Calculated properties

Compound, Case, Theory, Remark, Result
Nb2O5 (amorphous), one H2 molecule, rev-vdW-DF2 on r2SCAN+rVV10 geometries, not checked against measurements; a learned potential made the glass, "incorporation energy at the lowest-energy site (relative to the isolated gas species, negative if bound, median of 5 supercells) -0.10 eV"
normal-density SiO2 continuous random network generated by bond switching, one NH3 molecule, r2SCAN+rVV10, not checked against measurements; the glass is a bond-switching model, "incorporation energy at the lowest-energy site (relative to the isolated gas species, negative if bound, median of 5 supercells) -0.82 eV; incorporation energy with zero-point correction at the most stable site (from the free gas, negative if exothermic, median over 5 cells) -0.66 eV"
Si27C18O45H54 model of organosilicate glass (SiCOH) with a methyl-to-silicon ratio of 2:3, one Cl2 molecule, r2SCAN+rVV10, "not checked against measurements; the glass is a bond-switching model; for the intact gas, which may also react with the glass", "incorporation energy at the lowest-energy site (relative to the isolated gas species, negative if bound, median of 5 supercells) -0.45 eV; incorporation energy with zero-point correction at the most stable site (from the free gas, negative if exothermic, median over 5 cells) -0.44 eV"
HfO2 (amorphous), one H2O molecule, r2SCAN+rVV10, "not checked against measurements; a learned potential made the glass; for the intact gas, which may also react with the glass", "incorporation energy at the lowest-energy site (relative to the isolated gas species, negative if bound, median of 5 supercells) -0.59 eV; incorporation energy with zero-point correction at the most stable site (from the free gas, negative if exothermic, median over 5 cells) -0.46 eV"
hydrogenated amorphous carbon with 36 atomic percent hydrogen (simulated as C96H54), one N2 molecule, PBE0-D3(BJ) on r2SCAN+rVV10 geometries, "not checked against measurements; the glass is a bond-switching model; for the intact gas, which may also react with the glass", "incorporation energy at the lowest-energy site (relative to the isolated gas species, negative if bound, median of 5 supercells) -0.26 eV"
"Si28B6P4O75 glass (a borophosphosilicate with Si, B and P in the atomic proportions 14:3:2)", one NH3 molecule, r2SCAN+rVV10, not checked against measurements; the glass is a bond-switching model; in some cells a structure isn't fully relaxed, "incorporation energy at the lowest-energy site (relative to the isolated gas species, negative if bound, median of 5 supercells) -0.99 eV; incorporation energy with zero-point correction at the most stable site (from the free gas, negative if exothermic, median over 5 cells) -0.81 eV"
amorphous silicon oxycarbide with 9% C and no H (modelled as Si42C10O64), one Xe atom, PBE0-D3(BJ) on r2SCAN+rVV10 geometries, not checked against measurements; the glass is a bond-switching model, "incorporation energy at the lowest-energy site (relative to the isolated gas species, negative if bound, median of 5 supercells) -0.46 eV"
amorphous Si4O5N2, one HCl molecule, PBE0-D3(BJ) on r2SCAN+rVV10 geometries, "not checked against measurements; a learned potential made the glass; for the intact gas, which may also react with the glass", "incorporation energy at the lowest-energy site (relative to the isolated gas species, negative if bound, median of 5 supercells) -0.27 eV"
a-SiOCN containing 11 at.% H (Si40O40N18C10H14 cell), one Kr atom, PBE0-D3(BJ) on r2SCAN+rVV10 geometries, not checked against measurements; the glass is a bond-switching model, "incorporation energy at the lowest-energy site (relative to the isolated gas species, negative if bound, median of 5 supercells) -0.35 eV"
fluorosilicate glass (SiOF) with 7% F (modelled as Si36F8O68), one NO molecule, PBE0-D3(BJ) on r2SCAN+rVV10 geometries, not checked against measurements; the glass is a bond-switching model; the search can miss sites where the gas takes an electron or reacts, "incorporation energy at the lowest-energy site (relative to the isolated gas species, negative if bound, median of 5 supercells) -0.26 eV"
amorphous SiBCN with 8% H (modelled as Si28B24N54C8H10), one H2O molecule, r2SCAN on r2SCAN+rVV10 geometries, "not checked against measurements; the glass is a bond-switching model; for the intact gas, which may also react with the glass", "incorporation energy at the lowest-energy site (relative to the isolated gas species, negative if bound, median of 5 supercells) -0.72 eV"
"hydrogenated amorphous silicon carbonitride (a-SiCN:H, 39 at.% H, Si36N22C28H54 cell)", one Xe atom, rev-vdW-DF2 on r2SCAN+rVV10 geometries, not checked against measurements; the glass is a bond-switching model, "incorporation energy at the lowest-energy site (relative to the isolated gas species, negative if bound, median of 5 supercells) -0.18 eV"
amorphous organosilicate dielectric (SiCOH) averaging 0.33 methyl groups per silicon atom (simulated as Si30C10O55H30), one NO molecule, PBE0-D3(BJ) on r2SCAN+rVV10 geometries, not checked against measurements; the glass is a bond-switching model; the search can miss sites where the gas takes an electron or reacts; in some cells a lower site may be missing, "incorporation energy at the lowest-energy site (relative to the isolated gas species, negative if bound, median of 5 supercells) -0.24 eV"
Si44N62H26 supercell representing amorphous SiN:H with 20 at% H, one NH3 molecule, PBE0-D3(BJ) on r2SCAN+rVV10 geometries, "not checked against measurements; the glass is a bond-switching model; for the intact gas, which may also react with the glass; in some cells counted from a lower form of the glass", "incorporation energy at the lowest-energy site (relative to the isolated gas species, negative if bound, median of 5 supercells) -0.83 eV"
organosilicate glass (SiCOH) with CH2 as a quarter of its bridges (modelled as Si32C16O48H32), one NO molecule, r2SCAN on r2SCAN+rVV10 geometries, not checked against measurements; the glass is a bond-switching model; the search can miss sites where the gas takes an electron or reacts; in some cells a lower site may be missing, "incorporation energy at the lowest-energy site (relative to the isolated gas species, negative if bound, median of 5 supercells) -0.12 eV"
Si40C44H60 model of a-SiC:H at 42 at% H, one HF molecule, r2SCAN+rVV10, not checked against measurements; the glass is a bond-switching model, "incorporation energy at the lowest-energy site (relative to the isolated gas species, negative if bound, median of 5 supercells) -0.45 eV; incorporation energy with zero-point correction at the most stable site (from the free gas, negative if exothermic, median over 5 cells) -0.40 eV"
Ga2O3 (amorphous), one H2 molecule, r2SCAN+rVV10, "not checked against measurements; a learned potential made the glass; for the intact gas, which may also react with the glass; in some cells a lower site may be missing", "incorporation energy at the lowest-energy site (relative to the isolated gas species, negative if bound, median of 5 supercells) 0.06 eV; incorporation energy with zero-point correction at the most stable site (from the free gas, negative if exothermic, median over 5 cells) 0.19 eV"
"a-SiO2 (1 OH per 6 Si, Si36O75H6 supercell)", one CH4 molecule, rev-vdW-DF2 on r2SCAN+rVV10 geometries, not checked against measurements; the glass is a bond-switching model, "incorporation energy at the lowest-energy site (relative to the isolated gas species, negative if bound, median of 5 supercells) -0.30 eV"
amorphous HfSiO4, one H2O molecule, r2SCAN+rVV10, "not checked against measurements; a learned potential made the glass; for the intact gas, which may also react with the glass", "incorporation energy at the lowest-energy site (relative to the isolated gas species, negative if bound, median of 5 supercells) -1.37 eV; incorporation energy with zero-point correction at the most stable site (from the free gas, negative if exothermic, median over 5 cells) -1.26 eV"
ZrSiO4 (amorphous), one He atom, PBE0-D3(BJ) on r2SCAN+rVV10 geometries, not checked against measurements; a learned potential made the glass, "incorporation energy at the lowest-energy site (relative to the isolated gas species, negative if bound, median of 5 supercells) 0.00 eV"
hydrogenated amorphous silicon carbonitride (SiCN:H) with 21% H (modelled as Si46N32C26H28), one N2 molecule, r2SCAN on r2SCAN+rVV10 geometries, "not checked against measurements; the glass is a bond-switching model; for the intact gas, which may also react with the glass; in some cells counted from a lower form of the glass", "incorporation energy at the lowest-energy site (relative to the isolated gas species, negative if bound, median of 5 supercells) 0.03 eV"